Computed values

With DFT-r2SCAN, we obtain for PdCuZn2 [Fm-3m] a states at the Fermi level per eV per atom of its element (Pd 4d) of 0.18, a states at the Fermi level per eV per atom of its element (Cu 3d) of 0.082 and a states at the Fermi level per eV per atom of its element (Zn 3d) of 0.008.

With DFT-r2SCAN, we obtain for Ag5BiS6 [C2/m] a states at the Fermi level per eV per atom of its element (Ag 4d) of 0.26, a states at the Fermi level per eV per atom of its element (Bi 6s) of 0.039, a states at the Fermi level per eV per atom of its element (Bi 6p) of 0.17 and a states at the Fermi level per eV per atom of its element (S 3p) of 0.58.

Calculations on BaInSn [P63/mmc] with DFT-r2SCAN yield a states at the Fermi level per eV per atom of its element (Ba 5d) of 0.26, a states at the Fermi level per eV per atom of its element (In 5s) of 0.063, a states at the Fermi level per eV per atom of its element (In 5p) of 0.16, a states at the Fermi level per eV per atom of its element (Sn 5s) of 0.018 and a states at the Fermi level per eV per atom of its element (Sn 5p) of 0.11.

Calculations on EuPdCd [Pnma] with DFT-r2SCAN yield a states at the Fermi level per eV per atom of its element (Eu 5d) of 0.56, a states at the Fermi level per eV per atom of its element (Eu 4f) of 0.51, a states at the Fermi level per eV per atom of its element (Pd 4d) of 0.12 and a states at the Fermi level per eV per atom of its element (Cd 4d) of 0.007.

With DFT-r2SCAN, we obtain for Mg8Ag2In [C2/m] a states at the Fermi level per eV per atom of its element (Ag 4d) of 0.019, a states at the Fermi level per eV per atom of its element (In 5s) of 0.071 and a states at the Fermi level per eV per atom of its element (In 5p) of 0.57.

With DFT-r2SCAN, we obtain for Y2MgRh2 [Immm] a states at the Fermi level per eV per atom of its element (Y 4d) of 0.59 and a states at the Fermi level per eV per atom of its element (Rh 4d) of 0.30.

Calculations on Ba2CaSn2Sb4 [C2/m] with r²SCAN+rVV10 yield a states at the Fermi level per eV per atom of its element (Ba 5d) of 0.31, a states at the Fermi level per eV per atom of its element (Ca 3d) of 0.15, a states at the Fermi level per eV per atom of its element (Sn 5s) of 0.16, a states at the Fermi level per eV per atom of its element (Sn 5p) of 0.19, a states at the Fermi level per eV per atom of its element (Sb 5s) of 0.025 and a states at the Fermi level per eV per atom of its element (Sb 5p) of 0.24.

With DFT-r2SCAN, we obtain for Zr2As [I4/mmm] a states at the Fermi level per eV per atom of its element (Zr 4d) of 0.75, a states at the Fermi level per eV per atom of its element (As 4s) of 0.012 and a states at the Fermi level per eV per atom of its element (As 4p) of 0.10.

With DFT-r2SCAN, we obtain for HfNbN [P3m1] a states at the Fermi level per eV per atom of its element (Hf 5d) of 0.24, a states at the Fermi level per eV per atom of its element (Nb 4d) of 0.36 and a states at the Fermi level per eV per atom of its element (N 2p) of 0.037.

With DFT-r2SCAN, we obtain for Fe6SiB2 [Immm] a states at the Fermi level per eV per atom of its element (Fe 3d) of 0.74, a states at the Fermi level per eV per atom of its element (Si 3p) of 0.24 and a states at the Fermi level per eV per atom of its element (B 2p) of 0.19.

Calculations on HfAl2 [I41/amd] with DFT-r2SCAN yield a states at the Fermi level per eV per atom of its element (Hf 5d) of 0.44 and a states at the Fermi level per eV per atom of its element (Al 3p) of 0.10.

Calculations on Zr3Co7Ni2 [R-3m] with DFT-r2SCAN yield a states at the Fermi level per eV per atom of its element (Zr 4d) of 0.51, a states at the Fermi level per eV per atom of its element (Co 3d) of 0.50 and a states at the Fermi level per eV per atom of its element (Ni 3d) of 0.27.